Simulation summary

LAK on r²SCAN geometries predicts that an O atom (bonded to 1 In and 2 Ga; 3.88 Å from the defect) at an O vacancy (charge 0; the missing O was bonded to 3 In and 1 Zn; nearest metals In at 1.7 Å, Zn at 2.0 Å, In at 2.5 Å, In at 2.9 Å and In at 2.9 Å) in low-density amorphous structure of InGaZnO₄ at 5.53 grams per cubic centimetre (remark: such values missed their lab check; a learned potential made the glass) has a ¹⁷O quadrupole coupling C_Q (eQV_zz/h) of 5.61 MHz.